Calculated properties

CuPt7 in Fm-3m, magnesium replacing platinum (Mg_Pt) (next to 2 Cu and 10 Pt), 1-in-28 replacement by r2SCAN+SOC (remark: doubtful: it includes the strain energy of another functional's geometry) -> substitutional energy -1.96 eV
Cs2Sr2AsBi in P4mm, Ge substituting for Bi, 1 in 4 by r2SCAN -> substitutional energy 2.13 eV
antiperovskite Sr3SnO in Pm-3m, S substituting for O, 1 in 7 by r2SCAN+D3(BJ)-ATM -> substitutional energy 2.34 eV
m-GaTe, tin replacing tellurium (Sn_Te) (site 3 of 3), 1-in-18 replacement by r2SCAN+D3(BJ)-ATM (remark: doubtful) -> substitutional energy 2.42 eV
ordered In0.25Ga0.75As in Pm, tellurium replacing arsenic (Te_As) (site 3 of 4), 1-in-16 replacement by SevenNet-0 (machine-learned potential) -> substitutional energy 0.16 eV
PbSe2 in I4/mcm, antimony replacing selenium (Sb_Se), 1-in-16 replacement by LDA (remark: doubtful: it includes the strain energy of another functional's geometry) -> substitutional energy 0.86 eV
Sn3PtIr2La3 in P31m, bismuth replacing tin (Bi_Sn), 1-in-9 replacement by PBEsol -> substitutional energy 0.46 eV
pyrite-type PdN2 in Pa-3, F substituting for N, 1 in 32 by r2SCAN (remark: doubtful) -> substitutional energy -0.32 eV
Pd7MgSb2As2 in C2/m, phosphorus replacing arsenic (P_As), 1-in-8 replacement by PBEsol -> substitutional energy -0.36 eV
BiLa2O2 in I4/mmm, sulfur replacing oxygen (S_O), 1-in-10 replacement by optPBE-vdW -> substitutional energy 4.19 eV
Co4CaP2 in P4_2/mnm, zirconium replacing calcium (Zr_Ca), 1-in-4 replacement by PET-MAD-S 1.6 (machine-learned potential) -> substitutional energy -1.01 eV
fluorite-type PtSn2 in Fm-3m, Re substituting for Sn, 1 in 16 by r2SCAN (remark: doubtful) -> substitutional energy 2.78 eV
AuHf4GeN2 in P-6m2, arsenic replacing gold (As_Au), 1-in-4 replacement by PBEsol -> substitutional energy -0.24 eV
Ti2FeO5 in P-1, fluorine replacing oxygen (F_O) (next to 2 Fe and 2 Ti), 1-in-20 replacement by AM05 (remark: doubtful: it includes the strain energy of another functional's geometry) -> substitutional energy -0.26 eV
Al2CuNi in Fm-3m, zinc replacing aluminum (Zn_Al), 1-in-16 replacement by SOGGA -> substitutional energy 0.45 eV
Chevrel-phase Mo3S4, chlorine replacing sulfur (Cl_S) (3-fold site), 1-in-16 replacement by vdW-DF-C09 (remark: doubtful: it includes the strain energy of another functional's geometry) -> substitutional energy -0.54 eV